Calculated properties

| formula | symmetry | theory | remark | energy of the lowest plasmon for the best-conducting or the mean polarisation [eV] |
|---|---|---|---|---|
| BaAg2As2 | I4/mmm | r2SCAN, for the best-conducting or the mean polarisation | above a zero of ε1 at 0.42 eV that is too damped to count | 11.85 |
| rhombohedral Lu2H3Br2 | R-3m | r2SCAN+rVV10, for the best-conducting or the mean polarisation | - | 1.41 |